Calculated properties

In the lab, IrPS (pyrite type) shows a density of 9.4 g/cm³ (298 K, X-ray density). Within r2SCAN+rVV10, IrPS (#198) is found to have a crystallographic density D_x of 9.38 g/cm^3, a decomposition energy (negative if stable) of 14 meV per atom and a cohesive energy of 5.62 eV atom⁻¹.
Within r2SCAN meta-GGA, a GeOTm(10-12) slab (#164) is found to have a surface energy per unit area of 1.07 J/m^2.